compound	system	method	remark	distance between Se and its nearest neighbor Si in the +2 charge state [angstrom]	distance of the Se atom from the lattice site, charge +2 [angstrom]	distance between Se and its nearest neighbor Si in the 0 charge state [angstrom]	distance of the Se atom from the lattice site, charge 0 [angstrom]
4H-SiC	Se_C, Wyckoff 2b site, 4-fold coordinated by Si, mean neighbour distance 1.88 Å	HSE06	this charge state isn't settled	2.24	0.01	2.26	0.08